trigonal Cl2Gd2Ge (space group P-3m1)
functional: HSE06 hybrid DFT
computed monolayer energy gap: 0.55 eV

tetragonal BaGeRu (space group P4/nmm)
functional: HSE06 hybrid DFT
computed monolayer energy gap: 0.29 eV

AlGeTe (space group R-3m)
functional: HSE06 hybrid DFT
computed monolayer energy gap: 1.80 eV

C8H6FKO3 (space group P21/c)
functional: HSE06 hybrid DFT
computed monolayer energy gap: 4.71 eV

orthorhombic GePSe (space group Pnna)
functional: HSE06 hybrid DFT
computed monolayer energy gap: 2.63 eV

triclinic PS2ScSe2 (space group P-1)
functional: HSE06 hybrid DFT
computed monolayer energy gap: 2.44 eV

triclinic MnC10O2N8H8 (space group P-1)
functional: r²SCAN+rVV10
computed monolayer energy gap: 1.55 eV
computed minimum direct band gap of the monolayer: 1.55 eV

Ti3SIBr6 (space group P3m1)
functional: HSE06 hybrid DFT
computed monolayer energy gap: 2.13 eV

monoclinic Cd2ZrF8·6H2O (space group C2/c)
functional: HSE06 hybrid DFT
computed monolayer energy gap: 6.96 eV

monoclinic C16H12CoN2O6 (space group P2_1/c)
functional: HSE06 hybrid DFT
computed monolayer energy gap: 3.96 eV

monoclinic Cu2S3Zr (space group P2_1/m)
functional: HSE06 hybrid DFT
computed monolayer energy gap: 1.48 eV

triclinic Nb2Se6V (space group P-1)
functional: HSE06 hybrid DFT
computed monolayer energy gap: 0.56 eV